DFT results

We ran PBE+D3(BJ) on TaPt₃S₆Se₂ in P2/m (-1% biaxial strain in the (100) plane) (remark: doubtful: the average over energy may be far from the value at the Fermi level itself, and can even change the other way) and found that its density of states within about 0.4 eV of the Fermi level is 0.324 states/eV per atom.
When MoVTi₂Se₈ in P2/m is calculated with DFT-PBE, the density of states within about 0.4 eV of the Fermi level is 0.564 states/eV per atom, the spin polarisation near the Fermi level is 17.37 % and the largest spin moment on one atom is 0.937 μB.
When Ga₃Al₃N₄As₂ in Pmm2 (-1% uniaxial strain along [010]) is calculated with MS2, the density of states within about 0.4 eV of the Fermi level is 0.109 states/eV per atom.
When Hf₂TiVO₈ in P2 (+1.2% uniaxial strain along [010]) is calculated with DFT-PBEsol (remark: doubtful), the density of states within about 0.4 eV of the Fermi level is 0.276 states/eV per atom and the spin polarisation near the Fermi level is 97.18 %.
We ran DFT (r2SCAN) on TaNb₃S₈ in P2/m and found that its density of states within about 0.4 eV of the Fermi level is 0.459 states/eV per atom.
When Ti₂GaAl in Pmm2 (+1.5% uniaxial strain along [100]) is calculated with WC, the density of states within about 0.4 eV of the Fermi level is 0.772 states/eV per atom.
We ran rev-vdW-DF2 on Zr₃TiN₂ in Pm (+2.4% biaxial strain in the (010) plane) and found that its density of states within about 0.4 eV of the Fermi level is 0.548 states/eV per atom.
We ran DFT-PBE on HfNb2V3N6 in P3m1 (-1% uniaxial strain along [11-20]) and found that its density of states within about 0.4 eV of the Fermi level is 0.383 states/eV per atom, its energy relative to the unstrained cell is 1.472 meV/atom and its uniaxial stress, positive in tension is -4.754 GPa.
When Nb₃MoS₂Se₆ in P3m1 is calculated with rSCAN (remark: doubtful), the density of states within about 0.4 eV of the Fermi level is 0.527 states/eV per atom.
When Ru₄Pt₂NiAl₇ in P4mm (at 4 GPa) is calculated with DFT (LDA), the density of states within about 0.4 eV of the Fermi level is 0.437 states/eV per atom.
When PtSn₂ in P31m is calculated with DFT (r2SCAN), the density of states within about 0.4 eV of the Fermi level is 0.444 states/eV per atom.
We ran rev-vdW-DF2 on Mo3ReS4Te4 in Pm (+2.4% biaxial strain in the (001) plane) and found that its density of states within about 0.4 eV of the Fermi level is 0.406 states/eV per atom, its energy relative to the unstrained cell is 13.80 meV/atom and its mean in-plane stress, positive in tension is 4.174 GPa.
We ran PBEsol+U on CaTi₂O₄ in Cmcm (-1.6% uniaxial strain along [010]) and found that its density of states within about 0.4 eV of the Fermi level is 0.355 states/eV per atom.
When B₆N₅As in Cm is calculated with DFT (LDA), the density of states within about 0.4 eV of the Fermi level is 0.107 states/eV per atom.
We ran DFT (LDA) on Co₂Ni₃Si₁₀ in Immm (+3% uniaxial strain along [100], other dimensions held) (remark: doubtful: the average over energy may be far from the value at the Fermi level itself, and can even change the other way) and found that its density of states within about 0.4 eV of the Fermi level is 0.195 states/eV per atom.
We ran DFT-PBEsol on WTiO₄ in P2₁/c and found that its density of states within about 0.4 eV of the Fermi level is 0.547 states/eV per atom.
When YCr₅Fe₇ in Imm2 (+1% biaxial strain in the (001) plane) is calculated with DFT-PBEsol, the density of states within about 0.4 eV of the Fermi level is 1.178 states/eV per atom, the spin polarisation near the Fermi level is -4.70 %, the largest spin moment on one atom is 1.699 μB, the energy relative to the unstrained cell is 2.703 meV/atom and the mean in-plane stress, positive in tension is 3.649 GPa.
When Nb₆CP₅ in P2/m is calculated with DFT-PBEsol, the density of states within about 0.4 eV of the Fermi level is 0.565 states/eV per atom.
When Nb₄CoP in P4/mcc is calculated with DFT-PBE, the density of states within about 0.4 eV of the Fermi level is 0.918 states/eV per atom.
When Ga₂NAs in Cm (-1% biaxial strain in the (001) plane) is calculated with DFT (LDA), the density of states within about 0.4 eV of the Fermi level is 0.078 states/eV per atom.
When HfTi5C3N3 in Pm (+4.5% shear strain between [001] and [010]) is calculated with DFT (r2SCAN), the density of states within about 0.4 eV of the Fermi level is 0.305 states/eV per atom.
When VN in P6₃/mmc is calculated with DFT-PBE, the density of states within about 0.4 eV of the Fermi level is 0.457 states/eV per atom.
We ran DFT-PBE on FeTeS in P2₁/c (+1% uniaxial strain along [010]) (remark: doubtful) and found that its density of states within about 0.4 eV of the Fermi level is 0.553 states/eV per atom.
We ran DFT-PBE on Cu₁₂Sn₃Sb in Pmm2 (-1.5% biaxial strain in the (001) plane) and found that its density of states within about 0.4 eV of the Fermi level is 0.255 states/eV per atom and its mean in-plane stress, positive in tension is -2.516 GPa.
When W₃NbSSe₇ in P3m1 is calculated with PBE+D3(BJ), the density of states within about 0.4 eV of the Fermi level is 0.217 states/eV per atom.
When Mo₉PtNiCu in P4mm is calculated with DFT-PBE, the density of states within about 0.4 eV of the Fermi level is 0.761 states/eV per atom.
We ran DFT-PBE on PdCrO2 in C2/m (-3% uniaxial strain along [010]) (remark: doubtful: the average over energy may be far from the value at the Fermi level itself, and can even change the other way) and found that its density of states within about 0.4 eV of the Fermi level is 0.356 states/eV per atom.
We ran DFT-PBE on TaWCrAsP₂ in Cm (on the lattice of TaWMoAsP2) and found that its density of states within about 0.4 eV of the Fermi level is 0.596 states/eV per atom.
When W₃MoSi₈ in Cmmm (-0.5% biaxial strain in the (100) plane) is calculated with DFT (r2SCAN) (remark: doubtful: the average over energy may be far from the value at the Fermi level itself, and can even change the other way), the density of states within about 0.4 eV of the Fermi level is 0.089 states/eV per atom.
When TiV4Si3 in I4/mcm (+1.2% biaxial strain in the (001) plane) is calculated with DFT (LDA) (remark: doubtful: the average over energy may be far from the value at the Fermi level itself, and can even change the other way), the density of states within about 0.4 eV of the Fermi level is 0.787 states/eV per atom.
When PdAu₆Cu₂Sn₃ in P-3m1 (at 6 GPa) is calculated with DFT-PBE, the density of states within about 0.4 eV of the Fermi level is 0.272 states/eV per atom.
We ran DFT-PBE on tetragonal Mo₅Si₃ (+1% biaxial strain in the (001) plane, other dimensions held) and found that its density of states within about 0.4 eV of the Fermi level is 0.671 states/eV per atom, its energy relative to the unstrained cell is 4.977 meV/atom and its mean in-plane stress, positive in tension is 5.646 GPa.